DFT results

Formula  Space group  System  Method  Remark  Result
Mg3Se2Te  No. 9  (010) facet, 19.4 Å film  PET-OMat-S (machine-learned potential)  -  surface energy γ 0.36 J m-2
CoNi3Sc4  No. 123  (110) facet, 11.0 Å film  GGA-PBEsol  -  magnetic moment 0.00 μ_B/atom
Ba2CuO3  Immm  (100) surface, 7.5 Å film  GGA-PBEsol  -  work function φ 1.88 eV
Co3Zn  No. 187  -  PBEsol+DMFT  -  largest persistent d-electron local moment in the paramagnet 0.733 Bohr magnetons; largest instantaneous d-shell moment m_inst 1.616 Bohr magnetons; quasiparticle mass enhancement factor m*/mb 2.214
N2OTaY  No. 26  -  GGA-PBEsol  -  elastic-constant Debye temperature TD 515.2 K
MgCu9Sn2  R-3m  -  SCAN  doubtful: it includes the strain energy of another functional's geometry  ΔEf 0.01 eV per atom
AgBaZn2  No. 166  Zn_Ag[0] defect, 32-atom cell  GGA-PBEsol  -  DOS near EF (about ±0.4 eV) 0.654 states/eV per atom
Ca5HSn3  No. 69  Va_Ca[0] defect (4-fold site), 36-atom cell, from the pure elements  r2SCAN+SOC  doubtful: it includes the strain energy of another functional's geometry  defect formation enthalpy ΔHf 2.70 eV
Sc3PtGa5  P-62m  (10-10) surface, 11.4 Å film  HSEsol  -  calculated energy gap 0.00 eV
AsBiCa2Mg  No. 36  -  GGA-PBEsol  -  average volume per atom 28.0 Å³/atom
Ag2GeHgSSe3  No. 8  Ga_Ge defect, 1 in 4  r²SCAN  -  unit-cell edge length a 8.194 Å; b lattice parameter 8.294 Å; unit-cell parameter c 7.265 Å; doped-site bond distance d_avg, averaged over the 4 nearest neighbours 2.383 Å; relative change in volume per atom -0.130 %
Nb3Ta3W  No. 8  -  BEEF-vdW  doubtful: it includes the strain energy of another functional's geometry  energy relative to the composition-weighted average of Ta6W and Nb6W in their C2/m forms 5.180 meV atom⁻¹